First-principles data

| compound | symmetry | theory | result |
|---|---|---|---|
| monoclinic BiYSe3 | P2_1/m | r2SCAN+rVV10 | n(Y 4d) per atom summed over filled states 1.8; n(Bi 6s) per atom summed over filled states 2.0; VBM-referenced center of mass of the occupied Bi 6s partial DOS -10.10 eV; n(Bi 6p) per atom summed over filled states 2.3; n(Se 4p) per atom summed over filled states 4.6; VBM-referenced center of mass of the occupied Se 4p partial DOS -1.93 eV |
| tetragonal Au2BaP | I-4m2 | r2SCAN+rVV10 | n(Ba 5p) per atom summed over filled states 6.0; occupied Ba 5p band centre relative to EF -13.70 eV; n(Au 5d) per atom summed over filled states 9.7; occupied Au 5d band centre relative to EF -4.90 eV; n(P 3p) per atom summed over filled states 4.2; occupied P 3p band centre relative to EF -4.13 eV |
| trigonal Ti3HfSb2As2 | P3m1 | r2SCAN | n(Sb 5p) per atom summed over filled states 3.7; occupied Sb 5p band centre relative to EF -3.13 eV; n(As 4s) per atom summed over filled states 1.5; occupied As 4s band centre relative to EF -12.03 eV; n(As 4p) per atom summed over filled states 3.8; occupied As 4p band centre relative to EF -4.06 eV |
| monoclinic VCe2K3S6 | C2/m | r2SCAN+rVV10 | n(K 3p) per atom summed over filled states 6.0; occupied K 3p band centre relative to EF -14.32 eV; n(Ce 5d) per atom summed over filled states 2.0; n(Ce 4f) per atom summed over filled states 1.1; occupied Ce 4f band centre relative to EF -0.99 eV; n(V 3d) per atom summed over filled states 3.6 |
| tetragonal V2PaYO8 | I-4m2 | r2SCAN | n(V 3d) per atom summed over filled states 3.0; VBM-referenced center of mass of the occupied V 3d partial DOS -5.06 eV; n(O 2p) per atom summed over filled states 4.8; VBM-referenced center of mass of the occupied O 2p partial DOS -5.29 eV |
| La6IrSb2 | P-62m | r2SCAN+rVV10 | n(Sb 5s) per atom summed over filled states 1.5; occupied Sb 5s band centre relative to EF -9.27 eV; n(Sb 5p) per atom summed over filled states 3.6; occupied Sb 5p band centre relative to EF -2.59 eV |
| monoclinic Tl2TeSe3 | C2/c | r2SCAN+rVV10 | n(Tl 6s) per atom summed over filled states 1.9; occupied Tl 6s band centre relative to EF -4.70 eV; n(Tl 6p) per atom summed over filled states 1.1; n(Te 5s) per atom summed over filled states 1.9; occupied Te 5s band centre relative to EF -11.99 eV; n(Te 5p) per atom summed over filled states 3.3 |
| Tl2AuAsS4 | P21/m | r2SCAN+rVV10 | n(Tl 6s) per atom summed over filled states 1.9; VBM-referenced center of mass of the occupied Tl 6s partial DOS -3.94 eV; n(Tl 6p) per atom summed over filled states 0.9; n(Au 5d) per atom summed over filled states 9.5; VBM-referenced center of mass of the occupied Au 5d partial DOS -3.20 eV; n(As 4s) per atom summed over filled states 1.4 |